{"formula": "CsGd2Ag3Te5", "sg": "Cmcm", "xc": "r2SCAN+rVV10", "mean atoms-in-molecules (AIM) charge on Cs [e]": 0.77, "mean atoms-in-molecules (AIM) charge on Ag [e]": 0.11, "mean atoms-in-molecules (AIM) charge on Gd [e]": 1.75, "mean atoms-in-molecules (AIM) charge on Te [e]": -0.92}
{"formula": "MgNi9Sb2", "sg": "P4/mmm", "xc": "r²SCAN", "mean atoms-in-molecules (AIM) charge on Mg [e]": 1.59, "mean atoms-in-molecules (AIM) charge on Ni [e]": -0.25, "mean atoms-in-molecules (AIM) charge on Sb [e]": 0.34}
{"formula": "SrYCoO4", "sg": "I4mm", "xc": "r2SCAN+U", "mean atoms-in-molecules (AIM) charge on Sr [e]": 1.58, "mean atoms-in-molecules (AIM) charge on Y [e]": 2.21, "mean atoms-in-molecules (AIM) charge on Co [e]": 1.49, "mean atoms-in-molecules (AIM) charge on O [e]": -1.32}
{"formula": "Cs2ReF7", "sg": "C2/c", "xc": "r²SCAN", "mean atoms-in-molecules (AIM) charge on Cs [e]": 0.95, "mean atoms-in-molecules (AIM) charge on Re [e]": 2.90, "mean atoms-in-molecules (AIM) charge on F [e]": -0.68}
{"formula": "FeTi3S6", "sg": "R-3", "xc": "r²SCAN", "mean atoms-in-molecules (AIM) charge on Fe [e]": 1.11, "mean atoms-in-molecules (AIM) charge on Ti [e]": 1.75, "mean atoms-in-molecules (AIM) charge on S [e]": -1.06}
{"formula": "NaCeCuCl6", "sg": "C2/c", "xc": "r2SCAN+rVV10", "mean atoms-in-molecules (AIM) charge on Na [e]": 0.89, "mean atoms-in-molecules (AIM) charge on Ce [e]": 2.17, "mean atoms-in-molecules (AIM) charge on Cu [e]": 0.95, "mean atoms-in-molecules (AIM) charge on Cl [e]": -0.67}
{"formula": "LaPt3In3", "sg": "P63/m", "xc": "r²SCAN", "mean atoms-in-molecules (AIM) charge on La [e]": 1.73, "mean atoms-in-molecules (AIM) charge on Pt [e]": -1.14, "mean atoms-in-molecules (AIM) charge on In [e]": 0.57}
{"formula": "SrNiAsH", "sg": "P4/nmm", "xc": "r²SCAN", "mean atoms-in-molecules (AIM) charge on Sr [e]": 1.46, "mean atoms-in-molecules (AIM) charge on Ni [e]": 0.02, "mean atoms-in-molecules (AIM) charge on As [e]": -0.73, "mean atoms-in-molecules (AIM) charge on H [e]": -0.74}